Simulation summary

Formula; System; Functional; Remark; Shortest bond length F-Ru (to the surface) [Å]; Longest bond length F-Ru (to the surface) [Å]; Height above the adsorbate-free surface's top heavy atom [Å]
bare Ru(0001); "F atom (bonded to 3 Ru of the surface; one of 2 alike) of the adsorbed product of the step WF5* → WF4* + F* (earlier: WF6 dissociates at its bond to F), coverage 0.99 per nm²"; r2SCAN+rVV10; the product may have lower forms; 2.22; 2.26; 1.6